crystal & space group & functional & softest optical mode frequency at q = 0 (negative if unstable) [cm⁻¹] \\
\hline
SrYF5 & P-1 & PET-MAD-S 1.6 (machine-learned potential) & -138.3 \\